Simulation summary

Compound; Space group; System; Functional; Remark; Result
near-interface O interstitial in the m-HfO₂(001)/a-SiO₂ stack; -; 5.4 Å into the amorphous SiO2 from interface 2, bonded to 2 Si at charge 0, bonded to 2 Si at charge -2, Fermi level at the VBM of monoclinic HfO2, against O2 molecules; DFT-r2SCAN; "one site in one model; the defect moves or rebonds away from this site; not checked against measurements"; "formation energy (q = 0) 1.88 eV; formation energy (q = -1) 3.49 eV"
wurtzite AlN; P63mc; Ir on Al's site, charge +1, spin 1/2, about C1 symmetry, nucleus: Al with 4 N at 1.87 to 1.92 Å, 3.17 Å from the atom with the most spin; DD-PBE0 on HSE06 geometries; -; "quadrupole coupling constant CQ(²⁷Al) 3.68 MHz; net unpaired spin inside the atomic Voronoi polyhedron 0.008 electrons"
gas-phase addition Nb((CH₃)₃CN)(N(CH₃)₂)3 + HI → Nb((CH₃)₃CNH)(N(CH₃)₂)3I; -; -; PW6B95-D3(BJ)//ωB97X-D3(BJ); not checked against measurements; enthalpy of reaction at 298 K -125.8 kJ mol⁻¹
SiH₃ on Cp-covered CoSi(100) (mixed Co/Si termination, initially 1.9 Cp ligands per nm²); -; 1.56 nm² cell; rev-vdW-DF2; this method missed its lab check on clean surfaces; reaction energy of formation from gaseous SiH₄ and gaseous H₂ -1.29 eV
bare TiN(100); -; "C atom (in C5H5; bonded to H and 2 C; C-C 1.41 Å) of reacted NiCp2 (split into C5H5Ni (on N) and C5H5 (on Ti)), coverage 0.86 per nm²"; PBEsol ΔSCF on r2SCAN+rVV10 geometries; "not checked against measurements; other products may be lower"; C 1s BE shift from C with 4 bonded H neighbors in CH₄ vapor (WF of the adsorbate-free surface added) -3.72 eV
Ga3AlP4; P-43m; As on P's site, an ordered alloy, with the pure elements as reservoirs; DFT-HSE06; not checked against measurements; "ΔHf (EF = E_VBM + Eg/2) 0.23 eV; preferred defect charge q with the electron chemical potential at mid-gap 0.00 e; formation energy in the 0 charge state with the Fermi level at the valence band maximum 0.23 eV"
GaP; -; Hg(Ga) defect, in its lowest form at each charge; DFT-HSE06; not checked against measurements; triply degenerate eigenvalue of the elastic dipole tensor (q = -1, EF = Ev, > 0 for dilatation of the crystal) 4.5 eV
the reaction N2* → 2 N* on Rh(211) precovered with 9.4 NH per nm²; -; 1.07 nm² cell; harmonic transition-state theory on RPBE//rev-vdW-DF2; "the layer rearranges into a higher form than its reference, and a lower one may exist; the barrier may be too high, as the path starts above the reactants' lowest state"; log10 of the reverse rate constant in s⁻¹ at 300 °C, per site at unit coverages 6.8
antiparallel bilayer of GaSe-type AlSe on GaSe in AbbA CbbC stacking; -; sites lettered from the bottom, anions in capitals, strained to a common lattice; rev-vdW-DF2 with spin-orbit coupling; not checked against measurements; "valence band edge Ev relative to the upper vacuum level (at fractional position 0.14 along the line from Γ to K) -5.657 eV; layer 1 contribution to the VBM (layers counted from the bottom) 62 %; layer 2 contribution to the VBM (layers counted from the bottom) 38 %; CBM at M vs. vacuum (top surface) -4.122 eV; proportion of the conduction-band-edge state localised in layer 1 from the bottom 32 %; proportion of the conduction-band-edge state localised in layer 2 from the bottom 68 %"
amorphous InGaZnO4 of low density (4.75 g/cm³); -; "O atom (bonded to 2 In and 2 Zn; 2.73 Å from the defect) at an O vacancy holding two H (charge 0; as two H on metals; the missing O was bonded to 1 In and 3 Zn; nearest metals Zn at 1.8 Å, In at 1.9 Å, Zn at 2.0 Å, Zn at 3.2 Å and Zn at 3.2 Å)"; HSE06 on r2SCAN geometries; "such values missed their lab check; a learned potential made the glass; includes a lasting rearrangement of the glass"; oxygen-17 quadrupolar coupling C_Q -2.05 MHz
amorphous In-Ga-Zn oxide (In:Ga:Zn = 1:2:1); -; "O atom (bonded to 1 In and 2 Ga; 3.07 Å from the defect) at interstitial H (charge -1; as H on metal; nearest metals Ga at 1.6 Å, Ga at 1.8 Å, Ga at 2.8 Å, In at 3.0 Å and Ga at 3.2 Å)"; LAK on r2SCAN geometries; "such values missed their lab check; a learned potential made the glass; usually not the lowest form at this charge"; oxygen-17 quadrupolar coupling C_Q 3.67 MHz
Fe; Im-3m; Bᵢ defect, ferromagnetic, most stable site, B next to 6 Fe; RPBE; rough, from a coarse k-mesh; relaxation volume ΔV_rel 11.9 Å³
gaseous Ni(CO)2(CNMe); -; name: dicarbonyl(methyl isocyanide)nickel; binary-encounter-Bethe (BEB) theory on Hartree-Fock orbitals with an ωB97M-V threshold; "not checked against measurements; its ionization threshold is unsure"; "k_ion (Maxwellian electrons, kBT = 2 eV) 4.3e-16 m³/s; k_ion (Maxwellian electrons, kBT = 3 eV) 2.6e-15 m³/s"
Q³ α-cristobalite SiO₂(101) surface (4.9 SiOH nm⁻²); -; "band of the Si-O stretch of OH bonded to Si (mixed with the motion of the slab's own bonds; bend of OH bonded to Si; 5 modes per cell) at the reacting site before the step Ta-O-H* + HfCl4 → Ta-O-HfCl3* + HCl (earlier: TaCl5 binds at O-H and loses Cl as HCl, then H2O replaces the grafted group's Cl with OH, releasing HCl (four times)), 1.6 nm² cell"; rev-vdW-DF2; not checked against measurements; infrared intensity I⊥ (per cell, field perpendicular to the surface plane) 250 km/mol
ordered Hf₀.₅Zr₀.₅O₂; Pc; (C(O)–W(Hf)) defect complex, polar orthorhombic phase, Hf and Zr in alternate (001) planes, charge -1, spin 1/2, on the O site with 1 Hf and 2 Zr at a mean 2.11 Å, about C1 symmetry, nucleus: Zr with 7 O at 2.04 to 2.24 Å, 3.41 Å from the atom with the most spin; PBEsol on HSE06 geometries; "hardly checked against measurements for such a metal; the isotropic part lacks core polarization"; ⁹¹Zr dipolar hyperfine term T (A∥ = a_iso + 2T) 0.69 MHz
OsAl; Pm-3m; Ru diffusion by exchange with a vacancy, on Os's site, paired with a vacancy of Os; optB86b-vdW on r2SCAN geometries; not checked against measurements; Eb(solute–vacancy), with Eb > 0 for attraction 0.03 eV
gaseous AsS; -; name: arsenic monosulfide; binary-encounter-Bethe (BEB) theory on G0W0 levels//ωB97X-D3(BJ); not checked against measurements; "k_ion (Maxwellian electrons, kBT = 2 eV) 5.5e-16 m³/s; k_ion (Maxwellian electrons, kBT = 3 eV) 3.4e-15 m³/s; k_ion (Maxwellian electrons, kBT = 5 eV) 1.8e-14 m³/s; k_ion (Maxwellian electrons, kBT = 10 eV) 7.5e-14 m³/s"
the aqueous oxidation of the Si-Si bond of Si(SiH3)2F-SiH3 (a cluster model of silicon) by peracetic acid with HF; -; 3 further explicit waters, etchant at 1 mol/L, its parts already together, multistep oxidation; ωB97M-V/SMD//B3LYP-D4; this method missed its lab check; "ΔG(separated reactants → reactant complex) at 25 °C 19.6 kJ mol⁻¹; Gibbs free energy change for forming the intermediate adduct from the separated reactants at 25 °C 42.7 kJ mol⁻¹; ΔG‡ of TS2 measured from the separated reactants at 25 °C (Si–O formation with Si–Si and O–O scission and 3 H transfers) 83.7 kJ mol⁻¹; Gibbs free energy of the product complex relative to the separated reactants at 25 °C -503.6 kJ mol⁻¹"
gaseous Ga(NHMe)3; -; name: tris(methylamido)gallium; binary-encounter-Bethe (BEB) theory on G0W0 levels//ωB97X-D3(BJ); not checked against measurements; energy of the electron-impact ionisation cross-section maximum 76 eV
bare 2×2 adatom–rest-atom reconstructed (111) face of Si; -; Cl atom (bonded to Si of the surface) of reacted SiMe3Cl (split into C3H9Si (on Si) and Cl (on Si)), coverage 0.65 per nm²; PBEsol ΔSCF on r2SCAN+rVV10 geometries; "not checked against measurements; the real surface's full reconstruction is left out; other products may be lower"; Cl 2p3/2 core-electron binding energy (CEBE) shift referenced to Cl attached to Si in an isolated Si(CH3)3Cl molecule -1.55 eV
the reaction AlH3(N(CH3)3)* → AlH2(N(CH3)3)* + H* on Al-terminated NiAl(100); -; -; rev-vdW-DF2; this method puts whole depositions too far uphill; reaction energy with each species adsorbed separately 0.07 eV
monoclinic ZrO₂; -; Cᵢ defect, net spin 0 μB at charge +4 and 1 μB at charge +3, in a metastable form at charge +3; HISS; "one charge is never the lowest (negative U); such values missed their lab check"; emission bandwidth at 0 K for electron capture by a center of charge +4 0.51 eV
amorphous In-Ga oxide (In:Ga = 1:2); -; O atom (bonded to 2 In and 2 Ga at 1.95 to 2.25 Å), defect-free, quenched sample 6; DFT-r2SCAN; "such values missed their lab check; a learned potential made the glass"; "oxygen-17 quadrupolar coupling C_Q 2.65 MHz; quadrupole asymmetry parameter η 0.55"
beta-Ga₂O₃; -; (C(O)–V(O)) defect complex, on the O site with 4 Ga neighbours at a mean 2.01 Å and the O site with 3 Ga neighbours at a mean 1.87 Å, net spin 1 μB at charge +3 and 0 μB at charge +2; HISS; "one charge is never the lowest (negative U); the pair isn't bound at some charges; such barriers missed their lab check, and real ones can be far lower"; "classical thermal barrier for electron capture from the 1D configuration-coordinate model, starting charge state +3 0.92 eV; ΔEb for e⁻ capture (Marcus), initial charge state +3 0.93 eV"
rhombohedral BaTiO₃; -; Ca(Ti) defect, with the pure elements as reservoirs; rev-vdW-DF2 with HSE06 band edges; not checked against measurements; "ΔHf (EF = E_VBM + Eg/2) 3.16 eV; preferred defect charge q with the electron chemical potential at mid-gap -2 e"
the gas-phase protolysis MoO2(acac)2 + HI → MoO2(acac)I + Hacac; -; Hacac: acetylacetone (enol), acac: acetylacetonate; ωB97X-D3(BJ); -; "length of the reacting Mo–O bond in the first reactant 2.00 Å; Mayer's bond order for the reacting molybdenum-oxygen bond in the first-listed reactant 0.95; Hirshfeld charge q_Mo in reactant 1 0.93 e; d(H–I) of the reacting bond in the second reactant 1.61 Å; Mayer bond order of the second reactant's reacting hydrogen–iodine bond 0.99"
clean anatase TiO₂(101); -; "F atom (bonded to C; one of 5 alike) of intact adsorbed hexafluoroacetylacetone (enol), coverage 0.86 per nm²"; HSE06 ΔSCF on r2SCAN+rVV10 geometries; "not checked against measurements; at best metastable, as a reacted form is lower"; core-level F 1s binding-energy shift relative to F bonded to C in gaseous Hhfac, a mean over 5 such atoms -0.83 eV
amorphous InGaZnO_x (In/Ga/Zn molar ratio 2/3/1); -; "Ga atom (bonded to 4 O; to 5 O without the defect; 2.08 Å from the defect) at an O vacancy with one H 5.5 Å away (charge +1; as H on metal; the missing O was bonded to 1 In and 2 Ga; the metals nearest to the vacant site are Ga at 1.8 Å, Ga at 2.1 Å, In at 2.3 Å, Ga at 2.8 Å and Ga at 3.3 Å)"; HSE06 on r2SCAN geometries; "such values missed their lab check; a learned potential made the glass"; ⁷¹Ga C_Q -18.9 MHz
TiSi₂O₆ with an amorphous structure; -; reaction Ti-O + NH3 → Ti-NH2 + H-O of one molecule with one Ti-O bond, at one 1.82 Å bond picked for a low transition state, with the attacked Ti bonded to 4 O, and the leaving O to 2 Ti at an angle of 131° to the bond; r2SCAN+rVV10; "this method missed its lab check on reaction energies; a learned potential made the glass; other bonds change too; the search is unsure in glasses with a metal"; "Gibbs free energy of reaction at 25 °C with each gas at 1 bar 0.27 eV; Gibbs free energy of reaction at 400 °C with each gas at 1 bar 0.85 eV; Gibbs free energy of reaction at 900 °C with each gas at 1 bar 1.56 eV"
(10-10) surface of β-Si₃N₄ with NH₂ and NH coverages of 4.5 and 4.5 nm⁻²; -; "C atom (in C5H7O2, which has no bond to the surface; bonded to H and 2 C) of reacted acetylacetone (enol) (split into C5H7O2 (with no bond to the surface) and H (on N)), coverage 0.76 per nm²"; r2SCAN on r2SCAN+rVV10 geometries; other products may be lower; "initial-state Bader charge of C (no core hole) 0.01 e; final-state partial charge on C from Bader analysis, including the charge of the core hole -1.24 e; increase in the adsorbate's Bader electron population with the core hole (an overestimate of the charge transfer) 0.11"
a-Al₂O₃/a-InGaZnO₄ stack; -; "O atom (bonded to 1 H at 0.96 Å, 1 Zn at 2.20 Å and 1 In at 2.21 Å; bonded to the added H; 4.7 Å into the amorphous InGaZnO4 from the interface) at a Ga vacancy with added 2 H (charge -1; 2.3 Å into the amorphous InGaZnO4 from the interface) in a stack"; PBEsol ΔSCF on HSE06 geometries; "atoms' shifts narrowly missed their lab check; one small model of the interface; includes a wider rearrangement of the stack; an unsure alignment; the passivant doesn't stay bonded at the defect"; "O 1s core-level shift (CLS) referenced to the same atom in the defect-free cell 1.54 eV; ΔEB^initial(O 1s) vs. the same atom without the defect 0.90 eV; contribution of final-state screening to the oxygen 1s XPS shift compared with the same atom without the defect 0.64 eV"
product complex for the gas-phase protonolysis reaction YCl₃ + HI → YCl₂I + HCl; -; singlet; PBE0-D3(BJ)//ωB97X-D3(BJ); not checked against measurements; enthalpy relative to the separated reactants at 298 K -59.6 kJ mol⁻¹